Relaxed structures from a DFT study of Pb on Ge's site at the 30° Shockley partial in Ge (Fd-3m)

They can include metastable forms and reference structures, such as a clean host or a free molecule. Learned potentials proposed many of the starting structures, and made any amorphous part.

The defect in the dipole's cell (Ge575Pb, charge +2), relaxed in r2SCAN:
576
Lattice="21.4749 -19.7064 0.976 20.3655 19.7064 -0.8394 0 0 16.0607" pbc="T T T"
Ge 12.513 9.419 -0.335
Ge 28.769 10.258 -0.284
Ge 17.222 6.142 -0.164
Ge 26.493 6.962 -0.191
Ge 19.524 9.415 -0.153
Ge 26.47 9.415 -0.202
Ge 14.855 10.222 -0.212
Ge 21.843 10.232 -0.151
Ge 14.885 12.69 -0.184
Ge 24.166 13.514 -0.15
Ge 21.94 2.86 -0.053
Ge 17.277 3.683 -0.094
Ge 24.244 3.684 -0.079
Ge 24.186 6.14 -0.138
Ge 19.543 6.955 -0.137
Ge 21.852 12.693 -0.12
Ge 17.221 13.509 -0.126
Ge 24.207 15.973 -0.08
Ge 17.288 15.972 -0.042
Ge 19.626 16.805 -0.025
Ge 19.743 -0.416 0.087
Ge 15.196 0.405 0.073
Ge 22.042 0.402 0.065
Ge 12.931 -0.427 0.153
Ge 12.968 -2.898 0.286
Ge 26.883 -2.871 0.275
Ge 29.325 -6.958 0.431
Ge 10.745 -6.299 0.459
Ge 31.662 -6.105 0.535
Ge 10.738 -3.892 0.456
Ge 31.659 -3.613 0.477
Ge 8.407 -7.017 0.579
Ge 6.141 -2.89 0.695
Ge 34.034 -2.846 0.877
Ge 6.208 -0.405 0.87
Ge 3.951 0.431 0.973
Ge 41.319 -0.43 1.117
Ge 39.041 0.415 1.187
Ge 4.236 2.889 1.206
Ge 34.261 -0.395 1.34
Ge 6.603 3.689 1.281
Ge 6.649 6.156 1.372
Ge 34.567 3.768 1.499
Ge 34.586 6.209 1.544
Ge 8.998 6.939 1.583
Ge 11.347 10.263 1.644
Ge 32.26 3.007 1.727
Ge 13.71 6.135 1.747
Ge 29.946 7.038 1.689
Ge 29.936 9.472 1.703
Ge 9.6 -0.65 1.788
Ge 11.433 2.812 1.753
Ge 13.753 3.67 1.832
Ge 27.661 6.16 1.809
Ge 16.04 6.951 1.828
Ge 16.03 9.415 1.808
Ge 25.311 10.228 1.814
Ge 25.311 12.68 1.839
Ge 18.455 2.861 1.938
Ge 25.412 2.867 1.932
Ge 20.768 3.678 1.943
Ge 27.707 3.703 1.868
Ge 20.71 6.137 1.881
Ge 23.023 6.953 1.869
Ge 23 9.41 1.854
Ge 18.357 10.231 1.852
Ge 18.376 12.694 1.885
Ge 20.701 13.514 1.897
Ge 30.087 -0.399 2.034
Ge 25.526 0.408 2.038
Ge 20.759 15.975 1.977
Ge 23.079 16.807 1.951
Ge 16.282 -0.418 2.134
Ge 23.233 -0.419 2.072
Ge 11.747 0.386 2.134
Ge 18.582 0.405 2.092
Ge 18.773 -16.816 2.201
Ge 21.092 -15.985 2.175
Ge 21.065 -3.691 2.214
Ge 16.42 -2.875 2.228
Ge 23.377 -2.875 2.22
Ge 21.145 -13.525 2.257
Ge 16.528 -12.687 2.312
Ge 23.469 -12.708 2.269
Ge 16.527 -10.235 2.338
Ge 23.484 -10.245 2.303
Ge 18.839 -9.421 2.299
Ge 25.813 -9.434 2.35
Ge 18.813 -6.964 2.285
Ge 25.799 -6.97 2.329
Ge 14.172 -6.162 2.35
Ge 21.126 -6.149 2.275
Ge 14.126 -3.707 2.293
Ge 28.081 -3.685 2.326
Ge 28.128 -6.151 2.411
Ge 9.581 -3.006 2.43
Ge 30.402 -2.827 2.408
Ge 32.238 0.645 2.352
Ge 30.493 -10.283 2.515
Ge 11.895 -9.454 2.46
Ge 11.88 -7.016 2.48
Ge 32.843 -6.959 2.577
Ge 7.252 -6.212 2.605
Ge 7.275 -3.773 2.649
Ge 35.191 -6.173 2.782
Ge 7.582 0.38 2.797
Ge 35.238 -3.704 2.869
Ge 37.608 -2.901 2.943
Ge 2.846 -0.427 2.976
Ge 0.565 0.416 3.042
Ge 37.899 -0.442 3.17
Ge 35.638 0.396 3.265
Ge 7.802 2.826 3.271
Ge 35.701 2.882 3.453
Ge 10.176 6.081 3.626
Ge 33.43 7.012 3.571
Ge 10.172 3.585 3.687
Ge 31.1 3.888 3.7
Ge 31.09 6.297 3.695
Ge 12.511 6.935 3.727
Ge 12.515 9.419 3.681
Ge 28.78 10.253 3.736
Ge 26.499 6.971 3.824
Ge 26.473 9.424 3.813
Ge 14.851 10.234 3.801
Ge 14.874 12.706 3.828
Ge 14.946 2.854 3.884
Ge 28.87 2.891 3.871
Ge 17.27 3.675 3.924
Ge 24.248 3.684 3.935
Ge 17.216 6.135 3.853
Ge 24.194 6.142 3.876
Ge 19.538 6.952 3.879
Ge 19.523 9.413 3.862
Ge 21.842 10.232 3.864
Ge 21.86 12.694 3.893
Ge 17.213 13.513 3.893
Ge 24.177 13.514 3.863
Ge 24.23 15.975 3.931
Ge 28.906 0.419 4.012
Ge 21.945 2.862 3.961
Ge 17.271 15.975 3.979
Ge 19.607 16.805 3.994
Ge 19.782 -0.415 4.092
Ge 26.638 -0.415 4.085
Ge 15.071 0.402 4.122
Ge 22.077 0.405 4.072
Ge 22.227 -16.817 4.178
Ge 17.637 -15.982 4.229
Ge 24.563 -15.986 4.196
Ge 17.591 -3.695 4.236
Ge 19.894 -2.872 4.209
Ge 12.763 -0.453 4.232
Ge 17.674 -13.523 4.301
Ge 24.625 -13.524 4.281
Ge 19.989 -12.703 4.271
Ge 26.963 -12.714 4.345
Ge 19.997 -10.242 4.304
Ge 22.316 -9.428 4.306
Ge 15.344 -6.97 4.345
Ge 22.295 -6.967 4.292
Ge 17.651 -6.151 4.293
Ge 24.617 -6.156 4.32
Ge 24.559 -3.696 4.251
Ge 12.969 -2.9 4.309
Ge 26.875 -2.865 4.293
Ge 13.067 -10.262 4.435
Ge 26.989 -10.244 4.371
Ge 15.368 -9.422 4.355
Ge 29.335 -6.95 4.444
Ge 29.327 -9.434 4.493
Ge 10.698 -6.168 4.484
Ge 31.674 -6.099 4.542
Ge 10.68 -3.705 4.489
Ge 31.687 -3.605 4.48
Ge 8.401 -7.008 4.6
Ge 6.186 -2.921 4.701
Ge 6.41 -0.455 4.818
Ge 34.077 -2.862 4.875
Ge 4.111 0.411 4.938
Ge 32.312 0.637 4.929
Ge 34.453 -0.428 5.246
Ge 41.238 -0.429 5.165
Ge 38.952 0.413 5.238
Ge 4.26 2.879 5.21
Ge 6.619 3.682 5.276
Ge 6.66 6.152 5.376
Ge 34.588 3.774 5.48
Ge 32.291 2.991 5.605
Ge 34.593 6.213 5.554
Ge 9.004 6.939 5.593
Ge 29.948 7.027 5.737
Ge 29.938 9.464 5.735
Ge 11.347 10.267 5.659
Ge 11.402 2.795 5.784
Ge 13.699 6.123 5.767
Ge 27.658 6.161 5.827
Ge 16.032 6.944 5.843
Ge 16.027 9.41 5.817
Ge 25.308 10.225 5.832
Ge 30.266 -0.369 5.937
Ge 13.735 3.652 5.853
Ge 27.703 3.705 5.874
Ge 20.711 6.138 5.894
Ge 23.023 6.954 5.882
Ge 22.998 9.41 5.869
Ge 18.356 10.227 5.865
Ge 18.38 12.69 5.894
Ge 25.305 12.676 5.862
Ge 20.704 13.513 5.907
Ge 18.459 2.862 5.951
Ge 25.41 2.868 5.951
Ge 20.77 3.68 5.956
Ge 20.765 15.974 5.982
Ge 23.088 16.809 5.955
Ge 16.317 -0.42 6.101
Ge 23.215 -0.419 6.109
Ge 18.606 0.407 6.076
Ge 25.505 0.41 6.083
Ge 18.759 -16.819 6.222
Ge 21.081 -15.985 6.196
Ge 21.064 -3.691 6.231
Ge 16.424 -2.877 6.234
Ge 23.375 -2.874 6.236
Ge 21.138 -13.524 6.274
Ge 16.533 -12.684 6.321
Ge 23.463 -12.702 6.287
Ge 23.485 -10.239 6.319
Ge 18.84 -9.42 6.316
Ge 18.812 -6.963 6.304
Ge 25.809 -6.959 6.342
Ge 21.125 -6.149 6.292
Ge 14.131 -3.712 6.313
Ge 28.104 -3.663 6.335
Ge 11.574 0.36 6.256
Ge 16.528 -10.233 6.353
Ge 11.895 -9.461 6.445
Ge 25.816 -9.426 6.366
Ge 11.883 -7.023 6.442
Ge 14.177 -6.167 6.357
Ge 28.141 -6.135 6.421
Ge 30.439 -2.805 6.406
Ge 30.495 -10.281 6.528
Ge 32.839 -6.953 6.594
Ge 7.242 -6.213 6.629
Ge 9.548 -2.994 6.579
Ge 7.252 -3.778 6.702
Ge 35.185 -6.168 6.805
Ge 35.23 -3.699 6.9
Ge 2.913 -0.424 6.927
Ge 7.395 0.418 6.922
Ge 37.59 -2.892 6.969
Ge 0.627 0.417 7
Ge 37.765 -0.423 7.228
Ge 9.531 -0.643 7.255
Ge 35.469 0.443 7.335
Ge 7.766 2.85 7.305
Ge 35.662 2.911 7.475
Ge 10.167 6.086 7.645
Ge 33.432 7.013 7.583
Ge 10.154 3.593 7.709
Ge 31.152 3.72 7.686
Ge 31.132 6.179 7.694
Ge 12.504 6.937 7.744
Ge 12.513 9.42 7.695
Ge 28.767 10.262 7.745
Ge 26.492 6.961 7.841
Ge 26.47 9.414 7.829
Ge 14.855 10.224 7.811
Ge 14.884 12.691 7.833
Ge 14.961 2.854 7.896
Ge 28.869 2.893 7.875
Ge 17.276 3.683 7.937
Ge 17.221 6.143 7.867
Ge 24.185 6.141 7.892
Ge 19.543 6.956 7.895
Ge 19.523 9.416 7.878
Ge 21.842 10.232 7.881
Ge 21.851 12.693 7.912
Ge 17.22 13.51 7.901
Ge 24.165 13.515 7.881
Ge 29.056 0.442 7.951
Ge 21.94 2.86 7.977
Ge 24.244 3.685 7.951
Ge 17.286 15.973 7.983
Ge 24.205 15.974 7.952
Ge 19.624 16.806 8.001
Ge 19.738 -0.417 8.117
Ge 26.75 -0.411 8.058
Ge 15.195 0.405 8.105
Ge 22.037 0.402 8.093
Ge 22.239 -16.816 8.184
Ge 17.618 -15.985 8.248
Ge 24.575 -15.988 8.199
Ge 19.887 -2.873 8.225
Ge 12.93 -0.427 8.185
Ge 17.665 -13.523 8.318
Ge 24.631 -13.526 8.288
Ge 19.983 -12.705 8.289
Ge 19.997 -10.243 8.319
Ge 22.318 -9.426 8.322
Ge 22.301 -6.965 8.305
Ge 24.624 -6.15 8.333
Ge 17.64 -6.15 8.309
Ge 17.583 -3.692 8.252
Ge 24.567 -3.689 8.261
Ge 12.968 -2.898 8.317
Ge 26.889 -2.864 8.302
Ge 26.97 -12.722 8.353
Ge 13.05 -10.245 8.45
Ge 26.99 -10.249 8.384
Ge 15.362 -9.428 8.37
Ge 15.333 -6.975 8.363
Ge 29.327 -9.434 8.506
Ge 29.33 -6.95 8.46
Ge 10.745 -6.298 8.489
Ge 10.738 -3.892 8.487
Ge 31.671 -3.601 8.5
Ge 8.406 -7.013 8.609
Ge 31.666 -6.097 8.561
Ge 6.14 -2.888 8.727
Ge 34.047 -2.85 8.905
Ge 6.207 -0.404 8.902
Ge 3.95 0.432 9.004
Ge 41.317 -0.428 9.131
Ge 39.038 0.416 9.187
Ge 4.235 2.889 9.236
Ge 34.286 -0.4 9.333
Ge 6.603 3.69 9.311
Ge 6.65 6.156 9.402
Ge 34.567 3.768 9.524
Ge 34.586 6.208 9.574
Ge 8.998 6.939 9.613
Ge 32.259 3.009 9.73
Ge 29.952 7.027 9.697
Ge 29.938 9.464 9.721
Ge 11.346 10.266 9.674
Ge 9.599 -0.65 9.822
Ge 11.433 2.812 9.784
Ge 13.71 6.136 9.778
Ge 27.667 6.154 9.836
Ge 16.028 9.419 9.836
Ge 25.311 10.228 9.845
Ge 13.753 3.671 9.863
Ge 27.717 3.695 9.898
Ge 20.71 6.137 9.912
Ge 16.038 6.954 9.858
Ge 23.023 6.953 9.9
Ge 22.999 9.411 9.885
Ge 18.355 10.233 9.882
Ge 18.373 12.697 9.914
Ge 25.311 12.68 9.87
Ge 20.698 13.516 9.927
Ge 30.095 -0.4 10.034
Ge 25.537 0.407 10.045
Ge 18.455 2.862 9.968
Ge 25.418 2.866 9.958
Ge 20.768 3.678 9.973
Ge 20.754 15.977 10.006
Ge 23.075 16.808 9.981
Ge 23.24 -0.419 10.089
Ge 18.583 0.406 10.123
Ge 18.768 -16.817 10.229
Ge 21.088 -15.986 10.204
Ge 21.066 -3.69 10.242
Ge 23.379 -2.875 10.246
Ge 16.282 -0.419 10.165
Ge 11.747 0.386 10.165
Ge 32.258 0.637 10.248
Ge 21.144 -13.526 10.285
Ge 16.528 -12.688 10.341
Ge 23.468 -12.708 10.298
Ge 23.485 -10.245 10.332
Ge 18.839 -9.421 10.328
Ge 18.813 -6.964 10.314
Ge 21.127 -6.149 10.303
Ge 14.126 -3.708 10.323
Ge 16.42 -2.876 10.258
Ge 16.527 -10.235 10.367
Ge 25.814 -9.433 10.379
Ge 25.801 -6.968 10.358
Ge 14.172 -6.163 10.379
Ge 28.13 -6.148 10.44
Ge 28.085 -3.681 10.354
Ge 30.408 -2.823 10.431
Ge 30.493 -10.281 10.544
Ge 11.896 -9.457 10.487
Ge 11.88 -7.018 10.509
Ge 9.58 -3.006 10.461
Ge 32.841 -6.954 10.606
Ge 7.251 -6.212 10.637
Ge 7.275 -3.773 10.681
Ge 35.196 -6.187 10.805
Ge 7.58 0.38 10.829
Ge 35.252 -3.726 10.888
Ge 37.613 -2.899 10.972
Ge 2.837 -0.425 11.004
Ge 0.552 0.416 11.067
Ge 37.923 -0.439 11.178
Ge 35.667 0.398 11.263
Ge 7.801 2.827 11.302
Ge 35.689 2.885 11.489
Ge 33.431 7.013 11.601
Ge 10.172 3.586 11.717
Ge 31.102 3.895 11.717
Ge 10.175 6.081 11.656
Ge 31.087 6.302 11.711
Ge 12.514 9.42 11.711
Ge 12.51 6.936 11.757
Ge 26.476 9.421 11.842
Ge 14.851 10.233 11.832
Ge 28.785 10.244 11.761
Ge 14.947 2.854 11.915
Ge 28.877 2.881 11.907
Ge 17.215 6.137 11.883
Ge 24.197 6.14 11.905
Ge 19.538 6.953 11.91
Ge 26.504 6.967 11.851
Ge 19.522 9.414 11.892
Ge 21.842 10.233 11.894
Ge 14.873 12.705 11.861
Ge 21.858 12.695 11.923
Ge 17.211 13.514 11.924
Ge 24.175 13.515 11.893
Ge 28.896 0.402 12.028
Ge 21.948 2.862 11.99
Ge 17.27 3.676 11.954
Ge 24.253 3.681 11.963
Ge 17.269 15.977 12.012
Ge 24.227 15.976 11.961
Ge 19.605 16.806 12.026
Ge 19.789 -0.414 12.12
Ge 26.626 -0.42 12.099
Ge 22.088 0.405 12.097
Ge 22.223 -16.817 12.207
Ge 24.561 -15.987 12.226
Ge 19.897 -2.871 12.238
Ge 15.072 0.401 12.153
Ge 17.629 -15.984 12.26
Ge 17.674 -13.522 12.331
Ge 24.623 -13.525 12.311
Ge 19.989 -12.704 12.3
Ge 19.996 -10.242 12.333
Ge 22.315 -9.43 12.336
Ge 22.293 -6.969 12.32
Ge 24.614 -6.159 12.349
Ge 17.652 -6.15 12.323
Ge 17.593 -3.694 12.265
Ge 24.557 -3.699 12.278
Ge 12.969 -2.901 12.339
Ge 26.872 -2.871 12.321
Ge 12.764 -0.453 12.262
Ge 26.962 -12.715 12.374
Ge 26.988 -10.245 12.401
Ge 15.369 -9.421 12.384
Ge 15.345 -6.969 12.374
Ge 13.068 -10.261 12.463
Ge 29.328 -9.434 12.522
Ge 29.335 -6.95 12.475
Ge 10.698 -6.17 12.513
Ge 10.68 -3.707 12.519
Ge 31.686 -3.592 12.514
Ge 8.403 -7.015 12.627
Ge 31.675 -6.092 12.575
Ge 6.184 -2.921 12.732
Ge 6.404 -0.455 12.848
Ge 34.111 -2.917 12.909
Ge 4.103 0.41 12.968
Pb 32.344 0.582 13.031
Ge 41.232 -0.427 13.197
Ge 4.258 2.879 13.24
Ge 34.69 -0.545 13.286
Ge 38.943 0.41 13.272
Ge 6.617 3.681 13.306
Ge 6.658 6.151 13.406
Ge 34.602 3.814 13.521
Ge 34.612 6.243 13.586
Ge 9.003 6.938 13.623
Ge 32.286 3.145 13.685
Ge 11.345 10.266 13.689
Ge 11.402 2.795 13.814
Ge 13.699 6.123 13.797
Ge 29.953 7.021 13.767
Ge 16.026 9.411 13.85
Ge 29.94 9.458 13.764
Ge 13.735 3.652 13.883
Ge 27.704 3.703 13.902
Ge 20.713 6.137 13.923
Ge 27.66 6.16 13.858
Ge 16.031 6.945 13.874
Ge 23.026 6.952 13.91
Ge 22.999 9.409 13.898
Ge 18.355 10.227 13.896
Ge 25.31 10.224 13.86
Ge 18.379 12.691 13.926
Ge 25.306 12.676 13.891
Ge 20.703 13.514 13.938
Ge 30.096 -0.454 14.036
Ge 18.46 2.863 13.98
Ge 25.411 2.866 13.982
Ge 20.772 3.679 13.985
Ge 20.764 15.975 14.013
Ge 23.086 16.809 13.986
Ge 16.321 -0.42 14.131
Ge 23.221 -0.418 14.139
Ge 18.612 0.407 14.105
Ge 25.513 0.408 14.113
Ge 21.078 -15.988 14.226
Ge 18.755 -16.821 14.252
Ge 21.135 -13.528 14.304
Ge 23.46 -12.709 14.318
Ge 23.479 -10.247 14.349
Ge 18.847 -9.412 14.346
Ge 18.815 -6.957 14.335
Ge 21.128 -6.146 14.322
Ge 14.132 -3.712 14.343
Ge 21.066 -3.689 14.26
Ge 16.425 -2.877 14.264
Ge 23.377 -2.874 14.266
Ge 11.574 0.36 14.286
Ge 16.549 -12.665 14.352
Ge 16.536 -10.218 14.383
Ge 25.807 -9.439 14.397
Ge 25.793 -6.977 14.373
Ge 14.178 -6.167 14.387
Ge 28.074 -3.704 14.367
Ge 30.399 -2.864 14.449
Ge 11.896 -9.462 14.475
Ge 11.884 -7.024 14.472
Ge 28.121 -6.165 14.453
Ge 30.494 -10.283 14.558
Ge 32.836 -6.955 14.627
Ge 9.548 -2.996 14.609
Ge 7.244 -6.218 14.658
Ge 7.253 -3.781 14.73
Ge 35.187 -6.184 14.848
Ge 35.237 -3.72 14.953
Ge 37.592 -2.893 15.007
Ge 2.906 -0.423 14.96
Ge 0.618 0.417 15.037
Ge 7.394 0.418 14.951
Ge 9.53 -0.644 15.282
Ge 37.785 -0.425 15.29
Ge 7.766 2.849 15.335
Ge 35.492 0.44 15.408
Ge 35.662 2.915 15.508
Ge 33.433 7.02 15.618
Ge 10.154 3.592 15.739
Ge 10.166 6.085 15.676
Ge 31.135 3.755 15.764
Ge 31.125 6.205 15.751
Ge 12.504 6.936 15.774
Ge 14.961 2.854 15.926
Ge 28.86 2.897 15.911
Ge 29.01 0.444 16.035
Ge 26.72 -0.416 16.117
Ge 22.237 -16.817 16.214
Ge 24.573 -15.99 16.23
Ge 17.62 -15.985 16.281
Ge 17.667 -13.522 16.35
Ge 24.629 -13.528 16.319
Ge 19.985 -12.705 16.32
Ge 22.298 -6.966 16.337
Ge 17.641 -6.148 16.34
Ge 17.585 -3.691 16.283
Ge 24.561 -3.693 16.295
Ge 19.889 -2.873 16.256
Ge 26.968 -12.725 16.385
Ge 26.987 -10.253 16.415
Ge 19.997 -10.243 16.35
Ge 15.363 -9.424 16.402
Ge 22.317 -9.428 16.353
Ge 15.334 -6.972 16.394
Ge 24.62 -6.155 16.364
Ge 13.051 -10.24 16.482
Ge 29.325 -9.44 16.538
